DFT results

1. Ta2Al3N3O4 (I-4m2): DFT (PBEsol) ΔEf -1.44 eV atom⁻¹
2. CoSi2 (cobalt disilicide) (P6/mmm): DFT (PBEsol) ΔEf 0.24 eV atom⁻¹; vs measured: CoSi2 (Fm-3m): formation enthalpy -103 kJ/mol
3. ordered Zr0.25Hf0.75O2 (C222): DFT (PBE) (remark: doubtful: it includes the strain energy of another functional's geometry) ΔEf -3.55 eV atom⁻¹
4. ZrHfSi4 (F222): DFT (PBE) ΔEf -0.54 eV atom⁻¹
5. W5N6 (P63/mcm): DFT-LDA (remark: doubtful: it includes the strain energy of another functional's geometry) ΔEf -0.85 eV atom⁻¹
6. NbSi4CGe4 (R3m): r2SCAN+rVV10 (remark: doubtful: it includes the strain energy of another functional's geometry) ΔEf 0.34 eV atom⁻¹
7. gallium indium aluminum nitride (GaInAl2N4) (P2/m): DFT-LDA ΔEf -1.00 eV atom⁻¹
8. Ni3Cu intermetallic (Cmmm): DFT (PBE) ΔEf 0.08 eV atom⁻¹
9. Ru3NiCuAl3 intermetallic (Amm2): DFT (PBEsol) ΔEf -0.39 eV atom⁻¹
10. ordered Cd0.25Zn0.75O (P4/mmm): MACE-MPA-0 (machine-learned potential) ΔEf -1.30 eV atom⁻¹
11. tantalum molybdenum rhenium sulfide (TaMo2ReS8) (P3m1): PBE+D3(BJ) ΔEf -0.90 eV atom⁻¹
12. hafnium niobium oxide (HfNbO4) (C2/m): SevenNet-0+D3(BJ) (machine-learned potential) ΔEf -2.94 eV atom⁻¹
13. zirconium platinum silicide (ZrPtSi2) (Pmn21): DFT (PBEsol) ΔEf -0.80 eV atom⁻¹
14. ordered Zr0.25Hf0.75N (C2/m): r2SCAN meta-GGA (remark: doubtful: it includes the strain energy of another functional's geometry) ΔEf -1.90 eV atom⁻¹
15. La2Ag2ZnSn intermetallic (Pc): DFT (PBEsol) ΔEf -0.43 eV atom⁻¹
16. hafnium titanium vanadium oxide (Hf2TiVO8) (Pm): r2SCAN meta-GGA (remark: doubtful: it includes the strain energy of another functional's geometry) ΔEf -3.30 eV atom⁻¹
17. copper zinc oxide (CuZn2O3) (P3m1): DFT (PBE) ΔEf -1.07 eV atom⁻¹
18. Pb8Se7Te (C2/m): r2SCAN meta-GGA ΔEf -0.65 eV atom⁻¹
19. AuAlPI (R3m): PBE+D3(BJ) ΔEf -0.18 eV atom⁻¹
20. rutile stannic oxide (P42/mnm): r2SCAN meta-GGA ΔEf -1.87 eV atom⁻¹; vs measured: formation enthalpy -577.6 kJ/mol (tetragonal, 298.15 K)
21. Zn3Hg3STe5 (P3m1): r2SCAN meta-GGA ΔEf -0.35 eV atom⁻¹
22. delafossite-type copper tantalum nitride: PET-OMat-S (machine-learned potential) ΔEf -0.60 eV atom⁻¹
23. hafnium tin oxide (Hf3SnO8) (P-43m): DFT (PBE) ΔEf -3.01 eV atom⁻¹
24. MgSiP2 (magnesium silicon diphosphide) (R-3m): r2SCAN meta-GGA (remark: doubtful: it includes the strain energy of another functional's geometry) ΔEf -0.23 eV atom⁻¹